Calculations on Pd$_{2}$Se$_{3}$ (Cmcm) with evGW0@r2SCAN yield a calculated minimum vertical band gap of 0.809 eV.